Computed values

According to transition-state theory on r²SCAN+rVV10, the reaction SiMe3Cl → SiMe3* + Cl* (SiMe3Cl = chlorotrimethylsilane) on a-HfO$_{2}$ with a surface OH coverage of 6.7 per nm² (1.19 nm² cell, gas at 10 Pa) (remark: this method missed its lab check on sticking probabilities; a lower path may exist; one patch of a glass that a learned potential made; the product can fall back, so it assumes a further step that takes 1 s; with estimated vibrations) has a common logarithm of the net per-site reaction rate in s⁻¹ at 150 °C, competition from other reactions ignored of -2.9, a common logarithm of the net per-site reaction rate in s⁻¹ at 250 °C, competition from other reactions ignored of -2.5, a common logarithm of the net per-site reaction rate in s⁻¹ at 350 °C, competition from other reactions ignored of -2.3 and a common logarithm of the net per-site reaction rate in s⁻¹ at 450 °C, competition from other reactions ignored of -3.0.